Calculated properties

Formula	Symmetry	Case	Theory	Remark	Formation energy [eV]
K3NiO2	P4_12_12	neutral Ni interstitial, vs. pure elements, 24 atoms/cell	r2SCAN+rVV10	doubtful: it includes the strain energy of another functional's geometry	1.76
Ba4In2O	P2_1/m	neutral N interstitial defect, vs. pure elements, 28 atoms/cell	r2SCAN+D3(BJ)	doubtful: it includes the strain energy of another functional's geometry	-0.94
Mg4Sn3Ge3O16	P3m1	neutral vacancy on the Mg sublattice (site 1 of 4), vs. pure elements, 26 atoms/cell	PBEsol	-	9.03
Hf5Ga2Sb	Fmmm	neutral Ga vacancy, 32-atom cell, from the pure elements	N12	doubtful: it includes the strain energy of another functional's geometry	3.00
NaTlS3	Cm	neutral S on the Tl site, vs. pure elements, 30 atoms/cell	PBEsol	-	1.70
Ga7AlSe6S2	P3m1	neutral vacancy on the Se sublattice (site 6 of 6), vs. pure elements, 48 atoms/cell	LDA	doubtful: it includes the strain energy of another functional's geometry	2.84
CaAg6Al6	C2/m	neutral Ca on the Ag site (site 1 of 3), vs. pure elements, 26 atoms/cell	HSE06	doubtful: it includes the strain energy of another functional's geometry	-0.82
Ag2SnGeBr6	R3	neutral vacancy on the Ge sublattice, vs. pure elements, 40 atoms/cell	HSE06	doubtful: it includes the strain energy of another functional's geometry	1.12